First-principles data

Compound & Space group & Case & Theory & Result \\
\hline
Ba$_3$W$_2$O$_9$ & R$\bar{3}$m & - & HSE06 & calculated energy gap 4.2 eV \\
Ga$_2$AlAs$_3$ & I$\bar{4}$m2 & (001) plane strained biaxially by +2.4% & LDA & lowest optical-branch frequency at the BZ center (negative for an imaginary mode) 75.75 cm^-1 \\
Nb$_5$P & Cmmm & - & BEEF-vdW & N(E) within ~0.2 eV of E$_F$ 0.727 states/eV per atom \\
Sr$_3$Ag$_2$Zn$_2$As$_4$ & P$\bar{3}$m1 & - & PET-OMAD-S (machine-learned potential) & elastic stiffness constant C$_{44}$ 28.59 GPa; Poisson's ratio ν$_H$ in the Hill approximation 0.259; longitudinal wave speed c$_L$ in a polycrystal 4.079 km/s; speed of sound (shear waves, polycrystal) 2.326 km/s; elastic Debye temperature θ$_D$ 269.3 K \\
ordered Hf$_{0.5}$Ti$_{0.5}$Rh$_3$In$_2$ & Amm2 & (001) plane strained biaxially by +1% & r2SCAN & a 6.871 angstrom; b-axis lattice constant 4.427 angstrom; c-axis lattice parameter 13.01 angstrom; density ρ 10.94 g/cm³; mean nearest-neighbour distance 2.713 angstrom; shortest Rh–neighbor distance in the first coordination shell 2.668 angstrom \\
HfFe$_5$ & F$\bar{4}$3m & (001) plane strained biaxially by -2% & r2SCAN & net magnetic moment μ 1.9 μB per atom \\
Nb$_2$MoAl & P4/mmm & - & RPA@r²SCAN & total-energy difference E − E(ordered Fm$\bar{3}$m) -69.03 meV per atom \\
InScZnO4 & R3m & +2% biaxial strain in the (0001) plane & HSE06 & calculated direct band gap 3.308 eV \\
Y$_2$CI$_2$ & P$\bar{3}$m1 & - & rev-vdW-DF2 & arithmetic mean of the Voigt and Reuss shear moduli 22.30 GPa; Young's modulus E in the Hill approximation 55.82 GPa; elastic stiffness constant C$_{11}$ 117.5 GPa; elastic stiffness constant C$_{12}$ 31.46 GPa; elastic stiffness constant C$_{13}$ 9.39 GPa \\
BeMg3S4 & I-42m & - & mTASK & calculated energy gap 5.7 eV \\
Co2Pd3Pt4 & C2/m & - & PET-OMat-S (machine-learned potential) & arithmetic mean of the Voigt and Reuss shear moduli 71.84 GPa; Young's modulus E in the Hill approximation 191.4 GPa; Poisson's ratio ν$_H$ in the Hill approximation 0.332; longitudinal wave speed c$_L$ in a polycrystal 4.311 km/s; speed of sound (shear waves, polycrystal) 2.161 km/s; elastic Debye temperature θ$_D$ 295.2 K \\
KInPo & P21/m & - & PET-MAD-S 1.6 (machine-learned potential) & arithmetic mean of the Voigt and Reuss shear moduli 10.17 GPa; Young's modulus E in the Hill approximation 26.05 GPa; Poisson's ratio ν$_H$ in the Hill approximation 0.281; longitudinal wave speed c$_L$ in a polycrystal 2.541 km/s; speed of sound (shear waves, polycrystal) 1.401 km/s; elastic Debye temperature θ$_D$ 137.3 K \\